Calculated properties

TaSbO₅ in I4mm, No. 107 was studied in DFT (PBEsol) (remark: doubtful), where its theoretical smallest direct gap equals 1.932 eV.
Within rev-vdW-DF2, alpha-SnO in P4/nmm (+3% biaxial strain in the (001) plane) is found to have an out-of-plane strain normal to (001) of -2.549 %.
Within mBJ, K₂S in Pnma, No. 62 (remark: doubtful) is found to have a hole effective mass m_h* harmonically averaged over directions of 3.008 m₀.
Within DFT (PBEsol), MnFe₂CoNi₈ in C2/m, No. 12 (+1% axial strain in the [100] direction) is found to have an average DOS within approximately ±0.4 eV of the Fermi level of 0.892 states/eV per atom, a spin polarisation in the vicinity of the Fermi level of -36.25 % and a maximum spin magnetic moment on a single atom of 3.106 μB.
Within DFT-LDA, Pt₃PdGe₂Si₂ in Pm, No. 6 (ε_biax = +1.5% in the (010) plane) is found to have an average DOS within approximately ±0.2 eV of the Fermi level of 0.262 states/eV per atom, a strain energy per atom of 4.594 meV per atom and an average in-plane stress (tensile positive) of 3.238 GPa.
Within PET-MAD-S 1.6 (machine-learned potential), Hg2MgZn3Se6 in Cc is found to have a modulus of rigidity (Hill average) of 20.88 GPa, a Young's modulus (Voigt–Reuss–Hill average) of 55.35 GPa, a highest Gamma-point phonon wavenumber of the calculated cell of 299.8 cm⁻¹ and a relative energy taking the P1 atomic ordering with 50% unlike-species pairs as zero of -1.449 meV per atom.
Within MACE-MPA-0 (machine-learned potential), MnCdZn₂O₄ in Pm, No. 6 is found to have a bulk modulus K of 114 GPa.
Within CHGNet 0.3.0 (machine-learned potential), PtPdSi₂ in Pmn2₁, No. 31 ([001]–[100] shear strain: +2.25%) is found to have a strain energy per atom of 0.436 meV per atom and a shear stress of 0.401 GPa.
Ni₂CuSn in Fm3̄m, No. 225 was studied in DFT (PBEsol), where its a equals 5.897 Å, its crystallographic density D_x equals 9.707 g/cm3 and its average nearest-neighbor distance equals 2.553 Å. In experiments on Ni2CuSn (Fm-3m), a = 5.934 Å (D0_3).
La2MnAlS6 in P4/mmm was studied in DFT (PBEsol), where its formation energy equals -1.37 eV per atom.
SiGe₁₅ in P3m1, No. 156 was studied in DFT (r2SCAN), where its crystallographic density D_x equals 5.128 g/cm3, its average nearest-neighbor distance equals 2.442 Å, its a equals 3.984 Å, its unit cell dimension c equals 26.32 Å and its average nearest-neighbor distance at the 4-coordinate Si site equals 2.426 Å.
Within DFT (r2SCAN), Au3Cu3Sn5Bi in P3m1 is found to have an average DOS within approximately ±0.4 eV of the Fermi level of 0.346 states/eV per atom.
Within DFT (PBEsol), Si2GeSn in P3m1 (-0.8% uniaxial strain along [11-20]) is found to have a volume of 23.9 A^3/atom.
ScNi₅ in P6/mmm, No. 191 was studied in DFT (PBEsol), where its formation energy equals -0.29 eV per atom.
Within DFT (PBE), Co₃Ni₂Si₁₀ in R3̄m, No. 166 (ε_biax = -1.6% in the (112̄0) plane) is found to have a unit cell dimension c of 45.97 Å, a crystallographic density D_x of 5.006 g/cm3, an average nearest-neighbor distance of 2.276 Å, a minimum first-shell coordination distance d_min of Co of 2.239 Å, a distance from Co to its farthest first-shell neighbor of 2.336 Å and an out-of-plane strain normal to (112̄0) of 1.241 %.
orthorhombic MgGeN₂ was studied in DFT (PBE), where its lowest optical phonon frequency at Γ (imaginary shown as negative) equals 159.6 cm⁻¹, its ε_∞ (isotropic average) equals 5.086 and its zero-frequency electronic refractive index (directional average) equals 2.255.
Within DFT (r2SCAN), MgZn4O5 in Cm (+1% biaxial strain in the (100) plane) is found to have a distance from Mg to its farthest first-shell neighbor of 1.973 Å and an out-of-plane strain normal to (100) of -1.110 %.
Within PET-OMat-S (machine-learned potential), CaMgCo₂Al₈ in Cmmm, No. 65 (remark: without LO-TO splitting) is found to have a highest optical phonon frequency at Γ of 463 cm⁻¹.
HfTiNbWN₄ in P2/m, No. 10 was studied in PET-OMat-S (machine-learned potential) (remark: without LO-TO splitting), where its highest optical phonon frequency at Γ equals 589 cm⁻¹.
Co₆PdNi in Pm, No. 6 (-4.5% (001) biaxial strain, out-of-plane dimension fixed) was studied in DFT (PBEsol), where its magnetic moment per atom equals 1.31 μB/atom.
Gd₃TiC in Pm3̄m, No. 221 was studied in DFT (PBE), where its crystallographic density D_x equals 7.034 g/cm3, its average nearest-neighbor distance equals 2.711 Å, its a equals 5.007 Å and its average nearest-neighbor distance at the 12-coordinate Ti site equals 3.540 Å.
Within PET-MAD-S 1.6+D3(BJ) (machine-learned potential), Bi₂SSeTe in R3m, No. 160 is found to have a formation energy of -0.43 eV per atom.
CoPtNi₂ in R3m, No. 160 was studied in EAM (force field), where its bulk modulus K equals 180 GPa.
Within PET-OMAD-S (machine-learned potential), Sn2SSe in P4/mmm (on the lattice of Pb2SSe) is found to have an elastic stiffness c44 of 12.94 GPa.